Mg3Zn3S2Se4 (P-4m2, tetragonal), 1/1 superlattice
functional: r2SCAN meta-GGA
directionally averaged hole effective mass (harmonic mean): 0.525 m₀

HCaOCl (P63mc, hexagonal)
functional: r2SCAN meta-GGA
remark: doubtful
directionally averaged hole effective mass (harmonic mean): 1.469 m₀

half-Heusler HfPdSn (F-43m)
functional: DFT (PBEsol)
directionally averaged hole effective mass (harmonic mean): 0.507 m₀

MgZnTe2 (P-4m2, tetragonal)
functional: DFT (PBEsol)
directionally averaged hole effective mass (harmonic mean): 0.281 m₀

AlInGaP2As (Pmm2, orthorhombic), 2/2 superlattice
functional: DFT (PBE)
directionally averaged hole effective mass (harmonic mean): 0.185 m₀

K2SnGeSb2 (P3m1, trigonal), 1/1 superlattice
functional: DFT-LDA
remark: doubtful: the gap is so narrow that the bands may be inverted
directionally averaged hole effective mass (harmonic mean): 0.228 m₀

Ga2ScAlAs4 (Pc, monoclinic), 2/2 superlattice
functional: DFT-LDA
remark: doubtful
directionally averaged hole effective mass (harmonic mean): 0.156 m₀

KLaHf2O6 (Pmm2, orthorhombic)
functional: DFT (PBEsol)
remark: doubtful
directionally averaged hole effective mass (harmonic mean): 1.764 m₀

Li2SrTaNbO7 (I4mm, tetragonal), 1/1 superlattice
functional: AM05
directionally averaged hole effective mass (harmonic mean): 1.562 m₀

tetragonal PbTiO3
functional: revTPSS
directionally averaged hole effective mass (harmonic mean): 0.573 m₀

HfZrGeSiO8 (P2, monoclinic), 2/2 superlattice
functional: DFT (PBEsol)
directionally averaged hole effective mass (harmonic mean): 1.498 m₀

chalcopyrite MgGeP2
functional: GLLB-SC
directionally averaged hole effective mass (harmonic mean): 0.326 m₀

ScTaO4 (Cmmm, orthorhombic)
functional: DFT (PBE)
remark: doubtful
directionally averaged hole effective mass (harmonic mean): 2.280 m₀

ScInGaAlO6 (R3, rhombohedral), 2/2 superlattice
functional: WC
remark: doubtful
directionally averaged hole effective mass (harmonic mean): 3.178 m₀

cubic BaSnO3
functional: DFT (PBE)
remark: doubtful
directionally averaged hole effective mass (harmonic mean): 0.982 m₀

GaN (P63/mmc)
functional: DFT (PBE)
directionally averaged hole effective mass (harmonic mean): 0.328 m₀
measured: GaN (hexagonal, P63mc): hole mass = 0.8 m_e (300 K)

BaPbTi2O6 (Pmm2), 1 + 1 superlattice
functional: GLLB-SC
directionally averaged hole effective mass (harmonic mean): 0.742 m₀

KTlTeCl6 (F-43m, cubic), 1/1 superlattice
functional: DFT-LDA
directionally averaged hole effective mass (harmonic mean): 2.254 m₀

InBN2 (P3m1)
functional: SCAN
directionally averaged hole effective mass (harmonic mean): 0.410 m₀

ScBN2 (P3m1, trigonal)
functional: SCAN
directionally averaged hole effective mass (harmonic mean): 1.026 m₀

CsAuTe (Pmma, orthorhombic)
functional: DFT (PBEsol)
remark: doubtful
directionally averaged hole effective mass (harmonic mean): 0.598 m₀

CdMgZn2Se2S2 (Cmm2, orthorhombic), 1/1 superlattice
functional: GLLB-SC
directionally averaged hole effective mass (harmonic mean): 0.457 m₀

cubic SrTiO3
functional: revPBE
remark: doubtful
directionally averaged hole effective mass (harmonic mean): 1.148 m₀

GdScO3 (P3m1, trigonal), 1/1 superlattice
functional: DFT (PBEsol)
remark: doubtful
directionally averaged hole effective mass (harmonic mean): 0.940 m₀